DFT-PBEsol predicts that CaCdSi2O6 in C2/c (on the lattice of CaZnSi2O6) has a lowest zone-center optical phonon frequency (negative if imaginary) of 54.78 cm-1, an average electronic part of the relative permittivity of 3.345 and a mean long-wavelength refractive index of 1.829. DFT-PBE gives MgGeN$_{2}$ in R$\bar{3}$m a lowest zone-center optical phonon frequency (negative if imaginary) of 122.7 cm-1. DFT-r2SCAN predicts that B2 NiAl (+1.6% biaxial strain in the (110) plane) has a lowest zone-center optical phonon frequency (negative if imaginary) of 280.2 cm-1. DFT-PBEsol predicts that Mg$_{2}$CdCaS$_{4}$ in Cm has a lowest zone-center optical phonon frequency (negative if imaginary) of 50.02 cm-1, an average electronic part of the relative permittivity of 4.493 and a mean long-wavelength refractive index of 2.120. PET-OMat-S (machine-learned potential) gives MoFeB8 in C2/m a lowest zone-center optical phonon frequency (negative if imaginary) of 204.1 cm-1. PET-OMat-S (machine-learned potential) predicts that Ba$_{3}$RhMn$_{2}$O$_{9}$ in R3m has a lowest zone-center optical phonon frequency (negative if imaginary) of 70.40 cm-1. DFT-PBE gives Sc$_{2}$InAlN$_{4}$ in C2/m (+0.8% uniaxial strain along [100]) a lowest zone-center optical phonon frequency (negative if imaginary) of 138.5 cm-1. PBE+D3(BJ) gives Zn2SeS in P-4m2 a lowest zone-center optical phonon frequency (negative if imaginary) of 75.25 cm-1. MACE-MPA-0 (machine-learned potential) gives LaAgHf$_{2}$O$_{6}$ in P4/mmm a lowest zone-center optical phonon frequency (negative if imaginary) of -56.17 cm-1. DFT-PBEsol gives a sheet of VS$_{2}$ (+3% uniaxial strain in its plane, at right angles to a shortest lattice vector, other dimensions held) a lowest zone-center optical phonon frequency (negative if imaginary) of 235.7 cm-1. DFT-PBE gives TiWMoAl in F$\bar{4}$3m a lowest zone-center optical phonon frequency (negative if imaginary) of 125.4 cm-1. optB88-vdW predicts that C in Fmmm has a lowest zone-center optical phonon frequency (negative if imaginary) of 845.2 cm-1. PET-MAD-S 1.6 (machine-learned potential) predicts that WNbO$_{4}$ in Cmmm has a lowest zone-center optical phonon frequency (negative if imaginary) of 105.9 cm-1. PET-OMat-S (machine-learned potential) predicts that NbCoAl$_{10}$ in R$\bar{3}$ has a lowest zone-center optical phonon frequency (negative if imaginary) of 100.6 cm-1. PET-OMat-S (machine-learned potential) predicts that L12 Pt$_{3}$In in Pm$\bar{3}$m has a lowest zone-center optical phonon frequency (negative if imaginary) of 93.69 cm-1. DFT-PBE gives GaAl5N6 in P31m (+2% biaxial strain in the (11-20) plane) a lowest zone-center optical phonon frequency (negative if imaginary) of 198.4 cm-1, an average electronic part of the relative permittivity of 4.827 and a mean long-wavelength refractive index of 2.197. MACE-MPA-0 (machine-learned potential) gives Zr2Ni2ZnGe in Amm2 a lowest zone-center optical phonon frequency (negative if imaginary) of 64.23 cm-1. SevenNet-0 (machine-learned potential) gives Pb$_{2}$HfTiO$_{6}$ in Fm$\bar{3}$m a lowest zone-center optical phonon frequency (negative if imaginary) of -137.8 cm-1. DFT-PBEsol gives Ca$_{4}$Te$_{3}$Se in Pm$\bar{3}$m a lowest zone-center optical phonon frequency (negative if imaginary) of 55.45 cm-1, an average electronic part of the relative permittivity of 6.706, a mean long-wavelength refractive index of 2.590 and an optical birefringence (extraordinary minus ordinary) of 0.000. MACE-MPA-0 (machine-learned potential) predicts that Pb2ZrNbO6 in P4mm has a lowest zone-center optical phonon frequency (negative if imaginary) of 29.11 cm-1. PET-MAD-S 1.6 (machine-learned potential) gives Cu$_{3}$TaAs$_{2}$I$_{2}$ in Cmm2 (at 3 GPa) a lowest zone-center optical phonon frequency (negative if imaginary) of 52.37 cm-1. DFT-PBEsol gives NaO$_{3}$Br in P2$_{1}$3 (on the lattice of NaO3Cl) a lowest zone-center optical phonon frequency (negative if imaginary) of 69.80 cm-1, an average electronic part of the relative permittivity of 3.044, a mean long-wavelength refractive index of 1.745 and an optical birefringence (extraordinary minus ordinary) of 0.000. In experiments on unstrained NaO3Br (cubic, P213), the refractive index is 1.6168 (at 589 nm). DFT (LDA) predicts that AgAlSSe in R3m has a lowest zone-center optical phonon frequency (negative if imaginary) of 43.23 cm-1. PET-OMAD-S (machine-learned potential) gives Sc3NbN4 in Pm-3m a lowest zone-center optical phonon frequency (negative if imaginary) of 226.6 cm-1. DFT-PBEsol gives a sheet of GeS a lowest zone-center optical phonon frequency (negative if imaginary) of 84.62 cm-1. rigid-ion Morse (force field) predicts that rutile SnO$_{2}$ (-1.5% uniaxial strain along [001]) has a lowest zone-center optical phonon frequency (negative if imaginary) of 170.3 cm-1. PET-OMAD-S+D3(BJ) (machine-learned potential) gives monoclinic InSe (+1.5% uniaxial strain along [010]) a lowest zone-center optical phonon frequency (negative if imaginary) of 41.79 cm-1. DFT (LDA) gives MgHg$_{2}$PAs in P3m1 a lowest zone-center optical phonon frequency (negative if imaginary) of 47.79 cm-1. PET-MAD-S 1.6 (machine-learned potential) predicts that Ba$_{2}$Hf$_{2}$P$_{3}$Br$_{3}$ in P$\bar{6}$m2 has a lowest zone-center optical phonon frequency (negative if imaginary) of -54.97 cm-1. GFN1-xTB (tight binding) predicts that Ge$_{7}$Sn in P3m1 (+1.5% biaxial strain in the (0001) plane) has a lowest zone-center optical phonon frequency (negative if imaginary) of 33.12 cm-1. DFT-PBE gives TiO$_{2}$ in P3$_{2}$21 a lowest zone-center optical phonon frequency (negative if imaginary) of -26.47 cm-1. PBE+D3(BJ) gives CaCl$_{2}$ in R$\bar{3}$m a lowest zone-center optical phonon frequency (negative if imaginary) of 165.4 cm-1, an average electronic part of the relative permittivity of 2.829, a mean long-wavelength refractive index of 1.682 and an optical birefringence (extraordinary minus ordinary) of -0.070. Experimentally, CaCl2 (Pnnm) has a refractive index of 1.52 (at 589 nm, 298 K).